Q: What does DFT-HSE06 give for a N atom occupying an O lattice site neighboring a Ge atom occupying an In lattice site in c-indium oxide (charge +1, spin 1/2, on the In site with 6 O at a mean 2.18 Å, about C1 symmetry, nucleus: O with 4 In at 2.14 to 2.23 Å, 2.85 Å from the atom with the most spin) (remark: this charge is never the stable one)?
A: The p-projected spin magnetization within the atom's PAW sphere is 0.033 electrons.

Task: estimate the DFT-HSE06 result for an Ag atom occupying a Si lattice site in α-quartz silica (charge 0, spin 1/2, about C2 symmetry, nucleus: O with 1 Si at 1.65 Å and 1 Ag at 2.05 Å, with the most spin, mean of 2 alike) (remark: HSE06, which gave the structure, may spread the hole too far).
Answer: p-projected spin magnetization within the atom's PAW sphere 0.392 electrons

Task: estimate the DFT-HSE06 result for a N atom occupying an O lattice site in HfZrO4 (HZO) (#7) (polar orthorhombic phase, Hf and Zr in alternate (001) planes, charge 0, spin 1/2, on the O site with 2 Hf and 1 Zr at a mean 2.11 Å, about C1 symmetry, nucleus: O with 2 Hf at 2.13 to 2.26 Å and 2 Zr at 2.13 to 2.28 Å, 2.84 Å from the atom with the most spin) (remark: this charge is never the stable one).
Answer: p-projected spin magnetization within the atom's PAW sphere 0.018 electrons

Task: estimate the DFT-HSE06 result for interstitial H next to interstitial O in β-Si3N4 (P63/m) (charge 0, spin 1/2, about C1 symmetry, nucleus: O with 1 H at 0.97 Å, part of the defect and with the most spin) (remark: this charge is never the stable one).
Answer: p-projected spin magnetization within the atom's PAW sphere 0.542 electrons

Q: What does DFT-HSE06 give for an Al vacancy defect in θ-alumina (charge 0, spin 3/2, on the Al site with 4 O at a mean 1.77 Å, about C2 symmetry, nucleus: O with 3 Al at 1.80 to 1.93 Å, 3.06 Å from the atom with the most spin, mean of 2 alike) (remark: the ground state is unsure)?
A: The p-projected spin magnetization within the atom's PAW sphere is 0.414 electrons.

Task: estimate the DFT-HSE06 result for Al on Ti's site in anatase TiO2 (I41/amd) (charge +1, spin 1, about Cs symmetry, nucleus: O with 3 Ti at 1.92 to 2.00 Å, 2.78 Å from the atom with the most spin, mean of 2 alike) (remark: a lower, rearranged state exists).
Answer: p-projected spin magnetization within the atom's PAW sphere 0.027 electrons

Q: What does DFT-HSE06 give for a C atom occupying an O lattice site in monoclinic hafnium oxide (charge -1, spin 1/2, on the O site with 4 Hf at a mean 2.20 Å, about C1 symmetry, nucleus: O with 4 Hf at 2.12 to 2.29 Å, 2.68 Å from the atom with the most spin) (remark: this charge is never the stable one)?
A: The p-projected spin magnetization within the atom's PAW sphere is 0.025 electrons.

Task: estimate the DFT-HSE06 result for a Si atom occupying a Ga lattice site neighboring a N atom occupying an O lattice site in InGaZnO4 (IGZO) (#10) (Ga and Zn ordered in rows, charge +1, spin 1/2, on the O site with 2 Ga and 2 Zn at a mean 2.03 Å, about C1 symmetry, nucleus: O with 1 Ga at 1.85 Å and 2 Zn at 1.95 to 1.96 Å, 2.67 Å from the atom with the most spin).
Answer: p-projected spin magnetization within the atom's PAW sphere 0.054 electrons

Task: estimate the DFT-HSE06 result for a P atom occupying a N lattice site in wurtzite aluminum nitride (#186) (charge +3, spin 1/2, about C1 symmetry, nucleus: N with 4 Al at 1.83 to 1.91 Å, 3.19 Å from the atom with the most spin, mean of 2 alike) (remark: a lower, rearranged state exists).
Answer: p-projected spin magnetization within the atom's PAW sphere 0.053 electrons

Task: estimate the DFT-HSE06 result for a Si atom occupying a Zr lattice site in monoclinic zirconia (charge -1, spin 1/2, about C1 symmetry, nucleus: O with 1 Si at 1.67 Å and 2 Zr at 2.12 to 2.20 Å, 1.67 Å from the atom with the most spin).
Answer: p-projected spin magnetization within the atom's PAW sphere 0.042 electrons

Q: What does DFT-HSE06 give for As on Ga's site in wurtzite GaN (P63mc) (charge +1, spin 1/2, about C3v symmetry, nucleus: N with 3 Ga at 1.93 Å and 1 As at 2.16 Å, with the most spin) (remark: this charge is never the stable one)?
A: The p-projected spin magnetization within the atom's PAW sphere is 0.237 electrons.

Task: estimate the DFT-HSE06 result for H in an interstitial position neighboring a Fe atom occupying a Ga lattice site in β-gallium oxide (charge +1, spin 5/2, on the Ga site with 6 O at a mean 2.00 Å, about Cs symmetry, nucleus: O with 3 Ga at 1.86 to 2.08 Å and 1 Fe at 2.13 Å, 2.13 Å from the atom with the most spin, mean of 2 alike).
Answer: p-projected spin magnetization within the atom's PAW sphere 0.055 electrons

Task: estimate the DFT-HSE06 result for O on N's site next to interstitial H in Si2N2O (Cmc21) (charge -1, spin 1/2, about C1 symmetry, nucleus: N with 3 Si at 1.72 to 1.81 Å, 3.58 Å from the atom with the most spin) (remark: this charge is never the stable one).
Answer: p-projected spin magnetization within the atom's PAW sphere 0.007 electrons

Q: What does DFT-HSE06 give for a Hf vacancy defect in zircon-type hafnium silicate (charge -1, spin 1/2, about C1 symmetry, nucleus: O with 1 Si at 1.69 Å and 1 Hf at 2.36 Å, with the most spin) (remark: this charge is never the stable one)?
A: The p-projected spin magnetization within the atom's PAW sphere is 0.696 electrons.